Calculated properties

At the r²SCAN with semicore states level, an O atom (bonded to 1 In and 2 Zn at 1.92 to 2.05 Å) in In-Zn-O in the amorphous phase (In:Zn at. ratio 1:2) (quenched, defect-free, sample ID 4) (remark: such values missed their lab check; a learned potential made the glass) shows a nuclear quadrupole coupling constant C_Q of ¹⁷O of 5.24 MHz. At the LAK on r²SCAN geometries level, an O atom (bonded to 2 In, 1 Ga and 1 Zn; 3.12 Å from the defect) at interstitial H (charge -1; as a hydroxyl; nearest metals Zn at 2.3 Å, Zn at 2.4 Å, Zn at 2.5 Å, Zn at 2.6 Å and In at 2.8 Å) in amorphous In-Ga-Zn oxide (In:Ga:Zn = 2:1:3) (remark: such values missed their lab check; a learned potential made the glass; metals trap two of the electrons, and in HSE06 such forms are almost never as stable as charge +1; includes a lasting rearrangement of the glass) shows a nuclear quadrupole coupling constant C_Q of ¹⁷O of 2.45 MHz. At the r²SCAN level, an O atom (bonded to 4 In; 3.09 Å from the defect) at an O vacancy holding two H (charge +2; as one H on metal and a hydroxyl; the missing O was bonded to 3 In; nearest metals In at 2.0 Å, In at 2.3 Å, In at 2.7 Å, Zn at 2.8 Å and In at 3.5 Å) in In-Zn-O in the amorphous phase (In:Zn at. ratio 5:1) (remark: such values missed their lab check; a learned potential made the glass) shows a nuclear quadrupole coupling constant C_Q of ¹⁷O of -1.87 MHz and an asymmetry parameter of the nuclear quadrupole interaction of 0.82. According to HSE06 on r²SCAN geometries, an O atom (bonded to 2 In and 2 Ga; 3.02 Å from the defect) at an O vacancy with one H 4.0 Å away (charge -1; as H on metal; the missing O was bonded to 2 In and 2 Zn; the metals nearest to the vacant site are Ga at 1.6 Å, In at 1.6 Å, Zn at 2.1 Å, Ga at 3.2 Å and Zn at 3.4 Å) in amorphous In-Ga-Zn oxide (In:Ga:Zn = 3:1:1) (remark: such values missed their lab check; a learned potential made the glass; it may ionize in a larger cell; metals trap two of the electrons, and in HSE06 such forms are almost never as stable as charge +1) has a nuclear quadrupole coupling constant C_Q of ¹⁷O of 3.61 MHz. At the r²SCAN level, an O atom (bonded to 2 In and 2 Ga; 3.39 Å from the defect) at an O vacancy (charge +2; the missing O was bonded to 3 In and 1 Ga; nearest metals In at 2.4 Å, In at 2.5 Å, Ga at 2.7 Å, In at 2.7 Å and Ga at 3.2 Å) in amorphous In-Ga oxide (In:Ga = 1:1) (remark: such values missed their lab check; a learned potential made the glass; the structure isn't a minimum in HSE06; the sign means little, as η is near 1) shows a nuclear quadrupole coupling constant C_Q of ¹⁷O of 3.07 MHz and an asymmetry parameter of the nuclear quadrupole interaction of 0.93. According to r²SCAN, an O atom (bonded to 2 In and 2 Zn; 3.09 Å from the defect) at an O vacancy holding one H (charge -1; as H on metal; the missing O was bonded to 2 In and 1 Ga; nearest metals In at 2.0 Å, In at 2.1 Å, Ga at 2.1 Å, Zn at 2.7 Å and Zn at 3.2 Å) in amorphous mixed oxide of indium, gallium and zinc in the atomic proportions 2:1:1 (remark: such values missed their lab check; a learned potential made the glass; it may ionize in a larger cell; metals trap two of the electrons, and in HSE06 such forms are almost never as stable as charge +1; the sign means little, as η is near 1) has a nuclear quadrupole coupling constant C_Q of ¹⁷O of -1.12 MHz and an asymmetry parameter of the nuclear quadrupole interaction of 0.91. At the r²SCAN level, an O atom (bonded to 2 In and 1 Ga; 2.55 Å from the defect) at an O vacancy holding one H (charge +1; as H on metal; the missing O was bonded to 1 In and 2 Ga; nearest metals Ga at 1.7 Å, In at 2.1 Å, Ga at 2.3 Å, Ga at 3.2 Å and Ga at 3.4 Å) in amorphous In-Ga oxide (In:Ga = 1:5) (remark: such values missed their lab check; a learned potential made the glass) shows a nuclear quadrupole coupling constant C_Q of ¹⁷O of 3.82 MHz and an asymmetry parameter of the nuclear quadrupole interaction of 0.46. At the HSE06 on r²SCAN geometries level, an O atom (bonded to 1 Ga and 2 Zn; to 1 Ga and 3 Zn without the defect; 3.25 Å from the defect) at an O vacancy (charge +2; the missing O was bonded to 1 In, 1 Ga and 1 Zn; nearest metals Ga at 1.9 Å, Zn at 2.0 Å, In at 2.6 Å, Ga at 3.3 Å and Ga at 3.3 Å) in amorphous mixed oxide of indium, gallium and zinc in the atomic proportions 2:1:2 (remark: such values missed their lab check; a learned potential made the glass; includes a lasting rearrangement of the glass) shows a nuclear quadrupole coupling constant C_Q of ¹⁷O of -4.35 MHz. At the r²SCAN with semicore states level, an O atom (bonded to 5 In at 2.13 to 2.54 Å) in amorphous In2O3 (quenched, defect-free, sample ID 5) (remark: such values missed their lab check; a learned potential made the glass; the sign means little, as η is near 1) shows a nuclear quadrupole coupling constant C_Q of ¹⁷O of 3.22 MHz. According to r²SCAN with semicore states, an O atom (bonded to 1 Ga and 2 Zn at 1.81 to 1.97 Å) (the lower in coupling of 2 such) in amorphous mixed oxide of indium, gallium and zinc in the atomic proportions 1:3:6 (quenched, defect-free, sample ID 8) (remark: such values missed their lab check; a learned potential made the glass; the sign means little, as η is near 1) has a nuclear quadrupole coupling constant C_Q of ¹⁷O of -4.45 MHz. According to LAK on r²SCAN geometries, an O atom (bonded to 3 Ga; 2.75 Å from the defect) at an O vacancy holding one H (charge +1; as H on metal; the missing O was bonded to 3 Ga; nearest metals Ga at 1.6 Å, Ga at 1.9 Å, Ga at 3.0 Å, Ga at 3.2 Å and Ga at 3.6 Å) in Ga-Zn-O in the amorphous phase (Ga:Zn at. ratio 5:1) (remark: such values missed their lab check; a learned potential made the glass; includes a lasting rearrangement of the glass) has a nuclear quadrupole coupling constant C_Q of ¹⁷O of 4.69 MHz. At the LAK on r²SCAN geometries level, an O atom (bonded to 1 In, 1 Ga and 1 Zn; 3.40 Å from the defect) at an O vacancy holding one H (charge +1; as H on metal; the missing O was bonded to 2 In and 2 Ga; nearest metals Ga at 1.9 Å, In at 2.3 Å, Ga at 2.5 Å, In at 2.8 Å and Ga at 3.6 Å) in amorphous mixed oxide of indium, gallium and zinc in the atomic proportions 2:3:1 (remark: such values missed their lab check; a learned potential made the glass) shows a nuclear quadrupole coupling constant C_Q of ¹⁷O of 4.29 MHz. At the LAK on r²SCAN geometries level, an O atom (bonded to 2 In and 1 Ga at 1.87 to 2.07 Å) in In-Ga-O in the amorphous phase (In:Ga at. ratio 2:1) (quenched, defect-free, sample ID 8) (remark: such values missed their lab check; a learned potential made the glass) shows a nuclear quadrupole coupling constant C_Q of ¹⁷O of 3.64 MHz. At the HSE06 on r²SCAN geometries level, an O atom (bonded to 1 Ga and 3 Zn; 3.54 Å from the defect) at interstitial H (charge +1; as a hydroxyl; nearest metals Zn at 2.3 Å, Ga at 2.3 Å, Zn at 2.4 Å, Ga at 2.6 Å and Ga at 2.6 Å) in Ga-Zn-O in the amorphous phase (Ga:Zn at. ratio 1:1) (remark: such values missed their lab check; a learned potential made the glass) shows a nuclear quadrupole coupling constant C_Q of ¹⁷O of 3.01 MHz. At the HSE06 on r²SCAN geometries level, an O atom (bonded to 2 Ga and 1 Zn; 2.91 Å from the defect) at interstitial H (charge -1; as a hydroxyl; nearest metals Zn at 2.6 Å, Zn at 2.7 Å, Ga at 2.7 Å, In at 2.8 Å and Ga at 2.9 Å) in amorphous mixed oxide of indium, gallium and zinc in the atomic proportions 1:3:2 (remark: such values missed their lab check; a learned potential made the glass; metals trap two of the electrons, and in HSE06 such forms are almost never as stable as charge +1) shows a nuclear quadrupole coupling constant C_Q of ¹⁷O of 6.00 MHz. At the LAK on r²SCAN geometries level, an O atom (bonded to 2 In and 2 Zn; 3.49 Å from the defect) at an O vacancy (charge +2; the missing O was bonded to 2 In and 2 Zn; nearest metals Zn at 2.1 Å, In at 2.4 Å, Zn at 2.5 Å, In at 2.7 Å and In at 3.2 Å) in In-Zn-O in the amorphous phase (In:Zn at. ratio 2:1) (remark: such values missed their lab check; a learned potential made the glass) shows a nuclear quadrupole coupling constant C_Q of ¹⁷O of 2.76 MHz. At the HSE06 on r²SCAN geometries level, an O atom (neighbours Ga at 1.81 Å (which has 4 O), Ga at 1.86 Å (4 O), In at 2.21 Å (4 O); 2.58 Å from the defect) at an O vacancy holding two H (charge 0; as two H on metals; the missing O was bonded to 1 In, 1 Ga and 1 Zn; nearest metals Zn at 1.8 Å, Ga at 2.1 Å, In at 2.6 Å, Ga at 3.1 Å and Ga at 3.2 Å) in amorphous mixed oxide of indium, gallium and zinc in the atomic proportions 1:2:1 (remark: such values missed their lab check; a learned potential made the glass) shows a nuclear quadrupole coupling constant C_Q of ¹⁷O of 6.09 MHz and an asymmetry parameter of the nuclear quadrupole interaction of 0.52. According to r²SCAN, an O atom (bonded to 1 In, 1 Ga and 2 Zn; 3.01 Å from the defect) at an O vacancy with one H 4.8 Å away (charge -1; as H on metal; the missing O was bonded to 1 In and 2 Zn; the metals nearest to the vacant site are In at 1.4 Å, Zn at 2.0 Å, Zn at 2.5 Å, Zn at 3.1 Å and Zn at 3.3 Å) in amorphous mixed oxide of indium, gallium and zinc in the atomic proportions 1:1:2 (remark: such values missed their lab check; a learned potential made the glass; metals trap two of the electrons, and in HSE06 such forms are almost never as stable as charge +1) has a nuclear quadrupole coupling constant C_Q of ¹⁷O of -2.63 MHz and an asymmetry parameter of the nuclear quadrupole interaction of 0.67. According to r²SCAN with semicore states, an O atom (bonded to 4 In at 2.10 to 2.27 Å) in a-InGaZnO4 (cooling rate 3 K/ps) (quenched, defect-free, sample ID 6) (remark: such values missed their lab check; a learned potential made the glass) has a nuclear quadrupole coupling constant C_Q of ¹⁷O of 0.94 MHz. According to HSE06 on r²SCAN geometries, an O atom (bonded to 3 Ga; 2.52 Å from the defect) at an O vacancy (charge +2; the missing O was bonded to 3 Ga; nearest metals Ga at 1.8 Å, Ga at 2.5 Å, Ga at 2.5 Å, Ga at 2.5 Å and Ga at 3.1 Å) in amorphous Ga2O3 (remark: such values missed their lab check; a learned potential made the glass; includes a lasting rearrangement of the glass) has a nuclear quadrupole coupling constant C_Q of ¹⁷O of 6.14 MHz. At the LAK on r²SCAN geometries level, an O atom (bonded to 1 In, 1 Ga and 2 Zn; 3.52 Å from the defect) at an O vacancy holding two H (charge +2; as one H on metal and a hydroxyl; the missing O was bonded to 4 Zn; nearest metals Zn at 1.9 Å, Zn at 1.9 Å, Zn at 2.0 Å, Zn at 2.0 Å and Ga at 3.6 Å) in amorphous mixed oxide of indium, gallium and zinc in the atomic proportions 5:1:6 (remark: such values missed their lab check; a learned potential made the glass) shows a nuclear quadrupole coupling constant C_Q of ¹⁷O of 2.68 MHz. At the HSE06 on r²SCAN geometries level, an O atom (bonded to 5 Zn; to 4 Zn without the defect; 3.53 Å from the defect) at an O vacancy with one H 4.0 Å away (charge -1; as H on metal; the missing O was bonded to 4 Zn; the metals nearest to the vacant site are In at 1.9 Å, Zn at 2.0 Å, Zn at 2.0 Å, Zn at 2.0 Å and In at 3.2 Å) in In-Zn-O in the amorphous phase (In:Zn at. ratio 1:5) (remark: such values missed their lab check; a learned potential made the glass; it may ionize in a larger cell; metals trap two of the electrons, and in HSE06 such forms are almost never as stable as charge +1) shows a nuclear quadrupole coupling constant C_Q of ¹⁷O of -2.77 MHz. According to LAK on r²SCAN geometries, an O atom (bonded to 3 In and 1 Zn; 3.13 Å from the defect) at interstitial H (charge -1; as H on metal; nearest metals Zn at 1.7 Å, In at 1.9 Å, Zn at 2.9 Å, Zn at 3.3 Å and Zn at 3.4 Å) in In-Zn-O in the amorphous phase (In:Zn at. ratio 1:1) (remark: such values missed their lab check; a learned potential made the glass; usually not the lowest form at this charge; includes a lasting rearrangement of the glass) has a nuclear quadrupole coupling constant C_Q of ¹⁷O of -1.30 MHz. According to LAK on r²SCAN geometries, an O atom (bonded to 1 In and 2 Ga; 2.92 Å from the defect) at interstitial H (charge -1; as a hydroxyl; nearest metals In at 2.4 Å, Ga at 2.5 Å, In at 2.5 Å, In at 2.6 Å and Zn at 2.7 Å) in amorphous mixed oxide of indium, gallium and zinc in the atomic proportions 4:1:1 (remark: such values missed their lab check; a learned potential made the glass; it may ionize in a larger cell; metals trap two of the electrons, and in HSE06 such forms are almost never as stable as charge +1; includes a lasting rearrangement of the glass) has a nuclear quadrupole coupling constant C_Q of ¹⁷O of 4.31 MHz. At the LAK on r²SCAN geometries level, an O atom (bonded to 1 In and 2 Ga at 1.84 to 2.09 Å) in In-Ga-O in the amorphous phase (In:Ga at. ratio 1:2) (quenched, defect-free, sample ID 5) (remark: such values missed their lab check; a learned potential made the glass) shows a nuclear quadrupole coupling constant C_Q of ¹⁷O of 5.10 MHz. At the r²SCAN level, an O atom (bonded to 2 Ga and 1 Zn; 2.99 Å from the defect) at an O vacancy (charge 0; the missing O was bonded to 3 Ga; nearest metals Ga at 1.5 Å, Ga at 1.9 Å, Ga at 2.2 Å, Ga at 3.1 Å and Zn at 3.4 Å) in amorphous Ga-Zn oxide (Ga:Zn = 2:1) (remark: such values missed their lab check; a learned potential made the glass; includes a lasting rearrangement of the glass) shows a nuclear quadrupole coupling constant C_Q of ¹⁷O of 5.85 MHz and an asymmetry parameter of the nuclear quadrupole interaction of 0.42. According to HSE06 on r²SCAN geometries, an O atom (bonded to 2 In and 1 Ga; 3.97 Å from the defect) at interstitial H (charge -1; as a hydroxyl; nearest metals In at 2.6 Å, Zn at 2.6 Å, In at 2.7 Å, Ga at 2.8 Å and Ga at 3.0 Å) in amorphous mixed oxide of indium, gallium and zinc in the atomic proportions 3:2:1 (remark: such values missed their lab check; a learned potential made the glass; it may ionize in a larger cell; metals trap two of the electrons, and in HSE06 such forms are almost never as stable as charge +1) has a nuclear quadrupole coupling constant C_Q of ¹⁷O of 4.28 MHz. At the LAK on r²SCAN geometries level, an O atom (bonded to 2 Ga and 2 Zn at 1.86 to 2.14 Å) in amorphous In-Ga-Zn oxide (In:Ga:Zn = 1:4:1) (defect-free, quenched sample 6) (remark: such values missed their lab check; a learned potential made the glass) shows a nuclear quadrupole coupling constant C_Q of ¹⁷O of 3.07 MHz. According to HSE06 on r²SCAN geometries, an O atom (bonded to 3 In; 3.38 Å from the defect) at an O vacancy holding one H (charge -1; as H on metal; the missing O was bonded to 2 In and 2 Ga; nearest metals Ga at 1.8 Å, In at 2.3 Å, In at 2.6 Å, Ga at 3.4 Å and Ga at 3.5 Å) in In-Ga-O in the amorphous phase (In:Ga at. ratio 3:1) (remark: such values missed their lab check; a learned potential made the glass; the structure isn't a minimum in HSE06; it may ionize in a larger cell; metals trap two of the electrons, and in HSE06 such forms are almost never as stable as charge +1; includes a lasting rearrangement of the glass) has a nuclear quadrupole coupling constant C_Q of ¹⁷O of 4.81 MHz. According to HSE06 on r²SCAN geometries, an O atom (bonded to 1 In and 2 Ga; 2.90 Å from the defect) at an O vacancy (charge 0; the missing O was bonded to 2 In, 1 Ga and 1 Zn; nearest metals In at 1.7 Å, Ga at 1.8 Å, In at 2.7 Å, Zn at 2.7 Å and Ga at 3.6 Å) in amorphous In-Ga-Zn oxide (In:Ga:Zn = 3:1:2) (remark: such values missed their lab check; a learned potential made the glass) has a nuclear quadrupole coupling constant C_Q of ¹⁷O of 5.54 MHz. According to LAK on r²SCAN geometries, an O atom (bonded to 4 Zn; 3.71 Å from the defect) at an O vacancy holding one H (charge +1; as H on metal; the missing O was bonded to 1 Ga and 2 Zn; nearest metals Ga at 1.8 Å, Zn at 2.1 Å, Zn at 2.8 Å, Zn at 3.2 Å and Zn at 3.3 Å) in amorphous mixed oxide of indium, gallium and zinc in the atomic proportions 1:1:4 (remark: such values missed their lab check; a learned potential made the glass) has a nuclear quadrupole coupling constant C_Q of ¹⁷O of -2.06 MHz. At the HSE06 on r²SCAN geometries level, an O atom (bonded to 1 Ga and 3 Zn; 3.37 Å from the defect) at an O vacancy (charge 0; the missing O was bonded to 2 Ga and 1 Zn; nearest metals Zn at 1.5 Å, Ga at 1.9 Å, Ga at 2.4 Å, Zn at 3.2 Å and Zn at 3.4 Å) in Ga-Zn-O in the amorphous phase (Ga:Zn at. ratio 1:2) (remark: such values missed their lab check; a learned potential made the glass) shows a nuclear quadrupole coupling constant C_Q of ¹⁷O of 2.01 MHz.